First-principles data

ωB97M-V//r²SCAN+rVV10 predicts that NO adsorbed on α-cristobalite SiO2(101) with 2.4 OSiMe3 and 2.4 OH per nm² (coverage 0.61 per nm², reacted: CH3NO (with CH3 from the surface, on Si)) (remark: not checked against measurements; one of several forms of this termination; other products may be lower) has an energy of reactive adsorption from the gas phase, negative for exothermic adsorption of -0.94 eV.
ωB97M-V//r²SCAN+rVV10 predicts that CF3COOH/Si(100)-p(2×2), clean surface with buckled dimers (coverage 0.85 per nm², reacted: split into C2O2F3 (on Si) and H (on Si), 1 O-H bond opened) (remark: the same calculation in r2SCAN+rVV10 missed its lab check; other products may be lower) has an energy of reactive adsorption from the gas phase, negative for exothermic adsorption of -3.12 eV.